Simulation summary

Pt3Si [Pnma] by PBEsol => G-modulus 51 GPa, Young modulus 142 GPa
AgSn₃Te₄ [Pm3̄m, No. 221] by r2SCAN => G-modulus 22 GPa, Young modulus 57 GPa
NaCa14Ru(O2)16 [C2/m] by r2SCAN => G-modulus 40 GPa, Young modulus 104 GPa
P-phase sodium metaniobate [Pbcm, No. 57] by r2SCAN => G-modulus 67 GPa, Young modulus 170 GPa
Fe8Sb2O15 [R32] by r2SCAN+U => G-modulus 31 GPa, Young modulus 76 GPa
nickelic oxide [R3̄c, No. 167] by r2SCAN => G-modulus 87 GPa, Young modulus 232 GPa
MgNb3Ru4 [I4/mmm] by r2SCAN => G-modulus 100 GPa, Young modulus 261 GPa
FeLi₃NiO₈Sc₃ [P2, No. 3] by r2SCAN+U => G-modulus 93 GPa, Young modulus 230 GPa
Sn₂Te₃ [R3̄m, No. 166] by PBEsol => G-modulus 10 GPa, Young modulus 28 GPa
Mg2TeSe [P-4m2] by r2SCAN+rVV10 => G-modulus 15 GPa, Young modulus 40 GPa
CdN₁₀OP₆ [C2/m, No. 12] by r2SCAN+rVV10 => G-modulus 96.9 GPa, Young modulus 246 GPa
TiW₃ [Immm, No. 71] by r2SCAN => G-modulus 94 GPa, Young modulus 251 GPa
Ge₂S₃Se [P4₂/nmc, No. 137] by r2SCAN+rVV10 => G-modulus 12 GPa, Young modulus 30 GPa
PTc [Pnma, No. 62] by r2SCAN => G-modulus 117 GPa, Young modulus 301 GPa
ScV2O4 [I41/amd] by r2SCAN => G-modulus 48 GPa, Young modulus 134 GPa
MoNi₂O₆ [Pbcn, No. 60] by r2SCAN+U => G-modulus 84 GPa, Young modulus 211 GPa